- BaAu2Bi4 (P42/mnm, No. 136): MACE-MPA-0 (machine-learned potential) elastic stiffness c44 16.35 GPa, Poisson's ratio (Hill) 0.382
- Ca2Mg5Y (I4/mmm, No. 139): PET-OMAD-S (machine-learned potential) elastic stiffness c44 29.92 GPa, Poisson's ratio (Hill) 0.278, polycrystalline longitudinal sound velocity 4.842 km s⁻¹, transverse sound velocity v_t of the polycrystalline aggregate 2.687 km s⁻¹, Debye temperature from elastic constants 297.4 K
- Hf3N (P6322, No. 182): PET-MAD-S 1.6 (machine-learned potential) elastic stiffness c44 95.87 GPa, Poisson's ratio (Hill) 0.242, polycrystalline longitudinal sound velocity 4.471 km s⁻¹, transverse sound velocity v_t of the polycrystalline aggregate 2.607 km s⁻¹, Debye temperature from elastic constants 334.3 K
- AuAg4 (I4/mmm): PET-OMat-S (machine-learned potential) elastic stiffness c44 33.85 GPa, Poisson's ratio (Hill) 0.394, polycrystalline longitudinal sound velocity 3.260 km s⁻¹, transverse sound velocity v_t of the polycrystalline aggregate 1.365 km s⁻¹, Debye temperature from elastic constants 175.9 K
- LaPdSi (I41md, No. 109): PET-OMAD-S (machine-learned potential) elastic stiffness c44 21.81 GPa, Poisson's ratio (Hill) 0.405, polycrystalline longitudinal sound velocity 4.155 km s⁻¹, transverse sound velocity v_t of the polycrystalline aggregate 1.661 km s⁻¹, Debye temperature from elastic constants 201.2 K
- MgZrRhIn (F-43m, No. 216): DFT-PBEsol elastic stiffness c44 85.39 GPa, Poisson's ratio (Hill) 0.330, polycrystalline longitudinal sound velocity 4.938 km s⁻¹, transverse sound velocity v_t of the polycrystalline aggregate 2.485 km s⁻¹, Debye temperature from elastic constants 318.9 K
- FeIr3Rh12 (P4/mmm, No. 123): MACE-MPA-0 (machine-learned potential) elastic stiffness c44 194.6 GPa, Poisson's ratio (Hill) 0.276
- SrLa2 (I4/mmm, No. 139): MACE-MPA-0 (machine-learned potential) elastic stiffness c44 17.39 GPa, Poisson's ratio (Hill) 0.225, polycrystalline longitudinal sound velocity 3.003 km s⁻¹, transverse sound velocity v_t of the polycrystalline aggregate 1.789 km s⁻¹, Debye temperature from elastic constants 169.7 K
- wurtzite AlAs (P63mc, No. 186): GFN1-xTB (tight binding) elastic stiffness c44 22.10 GPa, Poisson's ratio (Hill) 0.320, polycrystalline longitudinal sound velocity 5.165 km s⁻¹, transverse sound velocity v_t of the polycrystalline aggregate 2.656 km s⁻¹, Debye temperature from elastic constants 317.6 K; vs experiment: AlAs (F-43m): longitudinal speed of sound 5.7 km/s (approximate, derived from GaAs/AlAs superlattice line frequencies with elastic model, along growth axis, Raman folded acoustic phonons); AlAs (sphalerite, F-43m): Debye temperature 417 K; AlAs (zincblende, F-43m): Poisson's ratio 0.3
- PdCu4 (I4/m, No. 87): EAM (force field) elastic stiffness c44 56.28 GPa, Poisson's ratio (Hill) 0.386, polycrystalline longitudinal sound velocity 4.143 km s⁻¹, transverse sound velocity v_t of the polycrystalline aggregate 1.788 km s⁻¹, Debye temperature from elastic constants 259.1 K
- Nb6MoRu (I4/mmm, No. 139): SevenNet-0 (machine-learned potential) elastic stiffness c44 9.88 GPa, Poisson's ratio (Hill) 0.462, polycrystalline longitudinal sound velocity 5.122 km s⁻¹, transverse sound velocity v_t of the polycrystalline aggregate 1.355 km s⁻¹, Debye temperature from elastic constants 177.6 K
- Li2BaSrSb2 (P-3m1, No. 164): PET-MAD-S 1.6+D3(BJ) (machine-learned potential) elastic stiffness c44 28.77 GPa, Poisson's ratio (Hill) 0.196, polycrystalline longitudinal sound velocity 3.850 km s⁻¹, transverse sound velocity v_t of the polycrystalline aggregate 2.366 km s⁻¹, Debye temperature from elastic constants 252.6 K
- Ca4Pt2Pd (R-3m, No. 166): SevenNet-0 (machine-learned potential) elastic stiffness c44 26.24 GPa, Poisson's ratio (Hill) 0.313, polycrystalline longitudinal sound velocity 3.726 km s⁻¹, transverse sound velocity v_t of the polycrystalline aggregate 1.943 km s⁻¹, Debye temperature from elastic constants 222.1 K
- Fr3Ag3Sb2 (R-3m): DFT-HSE06 elastic stiffness c44 6.72 GPa, Poisson's ratio (Hill) 0.344, polycrystalline longitudinal sound velocity 1.868 km s⁻¹, transverse sound velocity v_t of the polycrystalline aggregate 0.911 km s⁻¹, Debye temperature from elastic constants 88.87 K
- NiAgCu4 (P-3m1, No. 164): MACE-MPA-0 (machine-learned potential) elastic stiffness c44 38.45 GPa, Poisson's ratio (Hill) 0.341, polycrystalline longitudinal sound velocity 4.580 km s⁻¹, transverse sound velocity v_t of the polycrystalline aggregate 2.250 km s⁻¹, Debye temperature from elastic constants 320.3 K
- AuCu4 (I4/m, No. 87): PET-OMat-S (machine-learned potential) elastic stiffness c44 57.47 GPa, Poisson's ratio (Hill) 0.387, polycrystalline longitudinal sound velocity 4.025 km s⁻¹, transverse sound velocity v_t of the polycrystalline aggregate 1.728 km s⁻¹, Debye temperature from elastic constants 246.7 K